DFT results

Calculations on Ru2Ni2CuAl5 [P2/m] with DFT (PBEsol) yield a shortest distance from Al to its first shell of neighbours of 2.473 Å and a longest distance from Al to its first shell of neighbours of 3.098 Å. With DFT (PBEsol), we obtain for AlScTa2O8 [P2] a shortest distance from Al to its first shell of neighbours of 1.912 Å and a longest distance from Al to its first shell of neighbours of 1.988 Å. With DFT (PBEsol), we obtain for InAlN2 [Cm] a shortest distance from Al to its first shell of neighbours of 1.851 Å and a longest distance from Al to its first shell of neighbours of 1.993 Å. Calculations on monoclinic manganese aluminum antimonide (Mn2AlSb) [#4] with DFT (PBE) yield a shortest distance from Al to its first shell of neighbours of 2.514 Å and a longest distance from Al to its first shell of neighbours of 3.142 Å.